Calculated properties

r²SCAN ΔSCF on r²SCAN+rVV10 geometries run on clean Ru(0001), C atom (bonded to 3 H and Si; one of 3 alike) of intact adsorbed SiMe3(OMe), adsorbate coverage of 0.99 per nm² (remark: its lab check passed, but had no case like this; the hole is probably overscreened in this small cell; a charge-transfer final state, so the main line may lie higher) finished: C 1s binding energy (referenced to the Fermi level, calibrated to one measured line) = 285.16 eV
r²SCAN+rVV10 run on a-SiCN:H with 39 at.% H (modeled as Si36N22C28H54), reaction Si-N + CH3OH → Si-OCH3 + H-N of one molecule with one Si-N bond, single site selected for low E_TS, d(Si–N) = 1.75 Å, attacked Si bonded to 1 H + 3 N, leaving N to 3 Si, ∠Si–N–Si = 113° and 122° from this bond (remark: the glass is a bond-switching model; the highest of 2 saddles) finished: zero-point energy correction to the transition-state energy relative to the free gas and the empty glass = -0.08 eV
r²SCAN + T-matrix and Boltzmann transport run on diamond (carbon), zinc at an interstitial site, charge q = 0, n_def = 1×10²⁰ cm⁻³ (remark: this method missed its lab check) finished: 200 K lattice thermal conductivity = 741 W m⁻¹ K⁻¹, 400 K lattice thermal conductivity = 367 W m⁻¹ K⁻¹, 600 K lattice thermal conductivity = 328 W m⁻¹ K⁻¹
optB88-vdW//rev-vdW-DF2 run on SiH2N(CH3)2* → N(CH3)2* + SiH2* on Ni-terminated δ-Ni2Si(100) (lattice parameters b < a < c) (remark: the same calculation in rev-vdW-DF2 missed its lab check) finished: activation energy (E_a) relative to the adsorbed reactant state = 1.20 eV
HSE06 on r²SCAN+rVV10 geometries run on monolayer BN on a polar monolayer of CuBiP2Se6, √7×√7 on 1×1 cells, rotated by 19°, the polar layer strained to fit, the polar layer's dipole towards BN, which lies on its side with the Cu (remark: not checked against measurements) finished: VB offset (positive when the BN edge lies above the polar layer's) = -0.676 eV, BN VBM vs. vacuum below the polar layer = -7.040 eV, conduction band discontinuity, E_c(BN) − E_c(polar layer) = 3.138 eV, BN CB edge vs. vacuum below the polar layer = -1.031 eV
r²SCAN+rVV10//rev-vdW-DF2 run on AlH2(Me-amd) adsorbed on Al-terminated θ-CuAl2(001), Me-amd: N,N'-dimethylacetamidinate (remark: the same calculation in rev-vdW-DF2 missed its lab check on binding energies) finished: harmonic ΔG_ads at 200 °C, 10 Pa = -0.90 eV, harmonic ΔG_ads at 300 °C, 10 Pa = -0.55 eV, harmonic ΔG_ads at 400 °C, 10 Pa = -0.20 eV
PBEsol run on monoclinic gallium oxide, iron at an interstitial site, in the energetically most favorable arrangement on its migration route (remark: a rival form or path lies close; not checked against measurements) finished: relaxation volume in charge state +3 with the Fermi level at the valence band maximum = 16.2 Å³, relaxation volume in charge state +3 with the Fermi level at the conduction band minimum = 38.1 Å³
CCSD(T)//ωB97X-D3(BJ) run on gas-phase dissociative ionization e⁻ + BH2(SMe) → BH2 + SMe⁺ + 2 e⁻ (remark: not checked against measurements) finished: thermodynamic threshold energy at 0 K = 13.97 eV
HSE06 ΔSCF on r²SCAN geometries run on InGaZnO4 (amorphous, low density, 5.24 g/cm³), In atom (with a share of the trapped electrons; neighbours O at 2.06, 2.09 and 2.25 Å; nearest metal In at 2.76 Å; 2.13 Å from the defect) at an O vacancy holding one H (charge -1; as H on metal; the missing O was bonded to 2 In and 2 Zn; nearest metals In at 1.5 Å, In at 2.1 Å, Zn at 2.5 Å, Zn at 2.6 Å and Ga at 3.9 Å) (remark: not checked against measurements; a learned potential made the glass; metals trap two of the electrons, and in HSE06 such forms are almost never as stable as charge +1; without the cell's charged background, about 0.2 eV higher per unit of positive charge) finished: indium 3d core-level binding energy minus its mean value in the film without defects = 0.27 eV
a collision-limit estimate on PBE0-D3(BJ) run on the gas-phase reaction [Sn(NMe2)2]2 → 2 Sn(NMe2)2 (remark: not checked against measurements) finished: upper-limit estimate of log10(k_∞ / s⁻¹) at T = 200 °C = 6.4, upper-limit estimate of log10(k_∞ / s⁻¹) at T = 300 °C = 8.7, upper-limit estimate of log10(k_∞ / s⁻¹) at T = 400 °C = 10.4
ωB97X-D3(BJ) run on gaseous CoOBr2, name: dibromooxocobalt finished: harmonic vibrational wavenumber (mode 1 of 6, in increasing order) = 85 cm^-1, harmonic vibrational wavenumber (mode 2 of 6, in increasing order) = 96 cm^-1, harmonic vibrational wavenumber (mode 3 of 6, in increasing order) = 100 cm^-1, harmonic vibrational wavenumber (mode 4 of 6, in increasing order) = 250 cm^-1, harmonic vibrational wavenumber (mode 5 of 6, in increasing order) = 404 cm^-1, harmonic vibrational wavenumber (mode 6 of 6, in increasing order) = 988 cm^-1
r2SCAN run on a-In–Ga–Zn–O with cation ratio In:Ga:Zn = 1:1:4, O atom (bonded to 1 Ga and 2 Zn; 3.27 Å from the defect) at an O vacancy holding one H (charge -1; as H on metal; the missing O was bonded to 4 Zn; nearest metals Zn at 1.9 Å, Zn at 2.1 Å, Zn at 2.1 Å, Zn at 2.8 Å and Zn at 3.0 Å) (remark: such values missed their lab check; a learned potential made the glass; it may ionize in a larger cell; metals trap two of the electrons, and in HSE06 such forms are almost never as stable as charge +1) finished: ¹⁷O NMR quadrupolar coupling parameter C_Q = -4.09 MHz, η_Q = 0.71
optB88-vdW//rev-vdW-DF2 run on diplatinum silicide (I4/mmm) (remark: not checked against measurements) finished: G_f at 200 °C (harmonic phonon calculation) = -0.636 eV per atom, G_f at 300 °C (harmonic phonon calculation) = -0.636 eV per atom, G_f at 400 °C (harmonic phonon calculation) = -0.635 eV per atom
r2SCAN run on a-In–Ga–Zn–O with cation ratio In:Ga:Zn = 10:1:1, In atom (with a share of the trapped electrons; neighbours O at 2.08, 2.09, 2.18 and 2.25 Å; nearest metal In at 3.03 Å; 5.25 Å from the defect) at interstitial H (charge -1; as a hydroxyl; nearest metals In at 2.6 Å, In at 2.6 Å, In at 2.8 Å, In at 2.9 Å and In at 3.0 Å) (remark: not checked against measurements; a learned potential made the glass; it may ionize in a larger cell; metals trap two of the electrons, and in HSE06 such forms are almost never as stable as charge +1; includes a lasting rearrangement of the glass; without the cell's charged background, about 0.2 eV higher per unit of positive charge; with the core hole its sign may differ) finished: initial-state ΔBE(In 1s) vs. the In mean in the defect-free film = 0.41 eV, initial-state chemical shift of the In 1s XPS binding energy from the same atom's defect-free value = 0.28 eV
transition-state theory on HSE06-D3(BJ)//r²SCAN+rVV10 run on amorphous Si3N4 with surface densities of 4.3 NH2 and 4.3 NH per nm², bis(ethylcyclopentadienyl)ruthenium adsorbed on a full inhibitor layer of benzoic acid (bound by PhCOOH + NH2* → C7H5O2* + NH3; 4.3 per nm²), surface cell area 1.16 nm² (remark: not checked against measurements; one patch of a glass that a learned potential made; the slab has a lower form; with estimated vibrations) finished: Arrhenius activation energy for molecular desorption (250 °C) = 0.64 eV, 150 °C rate constant for desorption as the intact molecule, as log10(k/s⁻¹) = 10.6, 250 °C rate constant for desorption as the intact molecule, as log10(k/s⁻¹) = 12.1, 350 °C rate constant for desorption as the intact molecule, as log10(k/s⁻¹) = 13.1
B2GP-PLYP-D3(BJ)//ωB97X-D3(BJ) run on the gas-phase dissociative ionization e⁻ + Me2C=CH2 → CH3C(CH2)2⁺ + H + 2 e⁻, parent molecule: isobutene (remark: this method's mean absolute error is over its lab check's limit) finished: thermodynamic threshold energy at 0 K = 11.46 eV
CCSD(T)//ωB97X-D3(BJ) run on dissociative electron attachment to gas-phase SiF2Cl2 yielding Cl⁻ and SiF2Cl (remark: not checked against measurements) finished: thermodynamic threshold energy at 0 K = 1.42 eV
rev-vdW-DF2 run on gaseous AlC8H22N3, the monomer of Al2(NHtBu)2(NMe2)4, from the crystal with space group P21/c, 2 formula units per primitive cell finished: net dipole moment = 0.44 D
ωB97M-V//ωB97X-D3(BJ) run on H atom loss from gas-phase SiHBr2⁻ to give SiBr2⁻ (remark: not checked against measurements) finished: dissociation energy at 0 K = 3.18 eV
PBEsol ΔSCF on r²SCAN geometries run on hafnon (hafnium silicate), germanium substituting for hafnium, charge 0, atom: O with 1 Si at 1.60 Å and 1 Hf at 2.02 Å, 2.7 Å from the defect (remark: such values missed their lab check) finished: O 1s core-level shift relative to the perfect crystal = -0.75 eV
r2SCAN run on ZB indium phosphide, migration of the boron interstitial, path: the lowest for long-range travel, charge +1 finished: migration barrier = 0.76 eV
DD-RSH-CAM run on rhombohedral molybdenum disulfide, magnesium substituting for molybdenum (remark: a charge may not be stable; a lower state may be missing) finished: triple acceptor level (3−/2−) above E_v = 1.34 eV, triple acceptor level (3−/2−) below E_c = 0.04 eV
r²SCAN+rVV10 run on 4H-SiC(0001) slab with one OH adsorbed on each top-layer Si atom, etch step (*C)3Si(OH) + HCl(g) → (*C)3SiCl + H2O(g) (HCl replacing OH), cell area 0.98 nm² (remark: on the hexagonally stacked one of this polytype's two terraces) finished: length of the newly formed Si–Cl bond in the product = 2.09 angstrom
transition-state theory on optB88-vdW//r²SCAN+rVV10 run on amorphous HfO2 with 6.7 OH per nm², HfI4 adsorbed on a full inhibitor layer of aniline (bound by aniline + OH* → C6H6N* + H2O; 4.2 per nm²), less one molecule per cell,, 1.19 nm² cell (remark: not checked against measurements; one patch of a glass that a learned potential made; with estimated vibrations) finished: Arrhenius activation energy for molecular desorption (250 °C) = 0.76 eV, 150 °C rate constant for desorption as the intact molecule, as log10(k/s⁻¹) = 8.7, 250 °C rate constant for desorption as the intact molecule, as log10(k/s⁻¹) = 10.5, 350 °C rate constant for desorption as the intact molecule, as log10(k/s⁻¹) = 11.6
B2GP-PLYP-D3(BJ)//ωB97X-D3(BJ) run on gaseous Ta(SH)4⁻, singlet, anion of: tetrakis(sulfanyl)tantalum (remark: a ground state's spin is unsure) finished: ΔE(singlet → triplet) excluding zero-point energy = 0.09 eV
DD-PBE0 on HSE06 geometries run on cassiterite (tin dioxide), iron substituting for tin, charge +1, spin 3/2, about D2h symmetry, nucleus: Sn with 6 O at 2.05 to 2.15 Å, 3.72 Å from the atom with the most spin, mean of 4 alike (remark: the ground state is unsure; the isotropic part lacks core polarization) finished: isotropic ¹¹⁹Sn hyperfine coupling constant A_iso = -30.3 MHz, anisotropic part (A∥ − a)/2 of the ¹¹⁹Sn hyperfine interaction = -0.77 MHz
PW6B95-D3(BJ)//ωB97X-D3(BJ) run on prereaction complex for the ligand exchange MoO2Br2(g) + Al(CH3)3(g) → MoO2(CH3)Br(g) + Al(CH3)2Br(g), S = 0 (remark: not checked against measurements) finished: enthalpy at 298 K with respect to the infinitely separated reactants = -48.2 kJ mol⁻¹
LC-ωPBE-D3(BJ)/SMD//B3LYP-D4 run on the aqueous cleavage of the Ti-O bond of Ti(OH)2F-OTi(OH)3 (a cluster model of TiO2) by HF with H3O⁺, 3 further explicit waters, etchant at 1 mol/L, its parts already together, a path on which the metal first binds the new group (remark: this method missed its lab check; the change with temperature is unreliable; the metal has fewer neighbors than in many solids, so may react far more easily than its film; the metal may hold too few waters; ωB97M-V's barriers on metals are below measured ones; forms with a further bridge, which can be much lower, were left out) finished: log10 of the per-bond transition state theory rate in s⁻¹ at 80 °C with 1 M preformed etchant complex = 4.4
LAK on r²SCAN geometries run on amorphous InZnO_x (In/Zn = 1/2), O atom (neighbours Zn at 1.97 Å (which has 4 O), Zn at 2.03 Å (5 O), In at 2.18 Å (5 O), In at 2.26 Å (6 O); 2.44 Å from the defect) at interstitial H (charge 0; as H on metal; nearest metals Zn at 1.7 Å, Zn at 1.8 Å, In at 2.3 Å, In at 2.7 Å and Zn at 3.5 Å) (remark: a learned potential made the glass; this form is never the stable one in HSE06) finished: oxygen-17 isotropic hyperfine coupling (HFC) = -29.6 MHz, ¹⁷O HFC tensor principal value of least magnitude = -16.8 MHz, ¹⁷O hyperfine principal value (intermediate in magnitude) = -16.9 MHz, principal ¹⁷O hyperfine coupling constant of largest magnitude = -55.1 MHz
PBEsol on HSE06 geometries run on alpha-quartz silica (P3221), complex formed by boron substituting for silicon and arsenic substituting for silicon, charge +1, spin 1/2, about C1 symmetry, nucleus: Si with 4 O at 1.60 to 1.65 Å, 3.32 Å from the atom with the most spin (remark: HSE06, which gave the structure, may spread the hole too far) finished: Voronoi spin population of the atom = 0.000 electrons
B2GP-PLYP-D3(BJ)//ωB97X-D3(BJ) run on TaCl⁻ + Cl dissociation channel of electron attachment to an isolated TaCl2 molecule (remark: not checked against measurements; includes a large, rough spin-orbit shift; a ground state's spin is unsure) finished: thermodynamic threshold energy at 0 K = 3.99 eV
CCSD(T) with measured sublimation enthalpies and rev-vdW-DF2's formation energy of the solid run on the reaction NbCp(CO)4(g) + 2 SiH4(g) → NbSi2(s) + 5/3 CH3CCH(g) + 4 CO(g) + 19/6 H2(g) finished: reaction enthalpy at 298 K = 2.00 eV